Crystal; Symmetry; Theory; Result
orthorhombic AlCo6Ga5; Cmmm; r2SCAN; resistivity times mean free path along worst axis 24.8 ×10⁻¹⁶ Ω m²
tetragonal Li2CeCmMo4O16; P-4; r2SCAN+U; "nearest neighbours (Mo–O) 1.77 Å; nearest neighbours (Li–O) 2.27 Å; nearest neighbours (Cm–O) 2.41 Å; nearest neighbours (Ce–O) 2.47 Å"
orthorhombic La4P3Se; Cmmm; r2SCAN+rVV10; mean interband ε2 from 800 to 2500 nm 0.54
monoclinic IrRh5V6; C2/m; r2SCAN; "states at Fermi level with spin-orbit coupling 0.52 per eV per atom; cohesive energy with spin-orbit coupling 5.49 eV/atom"
Hg3AsSe4Br; P63mc; r2SCAN+rVV10; "field gradient Vzz (As) -13.6 ×10²¹ V/m²; field gradient's asymmetry (As) 0.00; quadrupole coupling size (As) 102 MHz; highest NQR line (As) 51.1 MHz; field gradient Vzz (Br) 0.59 ×10²¹ V/m²; field gradient's asymmetry (Br) 0.00"
tetragonal Ge2Ni9Si; P4/mmm; r2SCAN; "absorption of a small sphere in water (400 to 700 nm) 17 μm²/μm³; absorption of a small sphere in water (700 to 1350 nm) 2.2 μm²/μm³"
monoclinic Al4B2CoO10; P21/c; r2SCAN+U; "mean Bader charge (Co) 1.38 e; mean Bader charge (Al) 2.59 e; mean Bader charge (B) 2.42 e; mean Bader charge (O) -1.66 e"
orthorhombic F3ORbV; Pbam; r2SCAN+U; "energy above hull 3 meV/atom; density 3.59 g/cm³"